First-principles data

tetrataenite (FeNi) by EAM (force field) → softest optical mode frequency at q = 0 (negative if unstable) 375.9 cm^-1
3R-WS2 (R3m), -1.5% biaxial strain in the (0001) plane by PBE+D3(BJ) → relative change in the (0001) interplanar spacing 0.752 %